At the PET-OMat-S+D3(BJ) (machine-learned potential) level, LiHg2GaSe4 in I-4 (remark: without LO-TO splitting) shows a maximum zone-center phonon frequency (no LO-TO splitting) of 380 cm^-1.